We ran r²SCAN+rVV10 on K2Tl2Al3F13 (P21/m) and found that its mean atomic volume is 14.7 Å^3/atom.

We ran r²SCAN on Ba2LuO3Cl (P4/nmm) and found that its ΔHf is -3.28 eV per atom.

We ran r²SCAN on Ba2CrPaO6 (Fm-3m) and found that its crystallographic density Dx is 7.43 g/cm^3 and its cohesive energy is 6.40 eV per atom.

Experiment gives RbI (rocksalt, Fm-3m) a band gap of 6.1 eV. When CsCl-type RbI (Pm-3m) is calculated with HSE, the calculated band gap Eg is 4.43 eV.

We ran HSE on Pt2Au2S3 (I41/amd) and found that its calculated band gap Eg is 1.81 eV.

When Hg2SI2 (P3m1) is calculated with GGA-PBE, the ΔHf is -0.16 eV per atom.

When CsPdI3 (Pm-3m) is calculated with r²SCAN+rVV10, the magnetic moment per atom is 0.00 Bohr magnetons per atom.

We ran HSEsol on Na2GeN2 (I-42d) and found that its calculated band gap Eg is 3.00 eV.